HfO₂(1̄11) (monoclinic, hydroxylated, 2.3 terminal OH nm⁻² + 2.3 bridging OH nm⁻²), surface Hf atom (bonded to 6 O, and to F of the adsorbate; 1.6 Å below the adsorbate-free surface's top heavy atom) beside intact adsorbed SiF2, adsorbate coverage of 0.76 per nm² by PBEsol ΔSCF on r2SCAN+rVV10 geometries (remark: its lab check passed, but had no case like this; its calibration, in a metal, may not carry over; less sure for a transition metal in a compound) -> EB(Hf 4f7/2) (adsorbate-free surface E_vac = 0, calibrated to one experimental line) 21.36 eV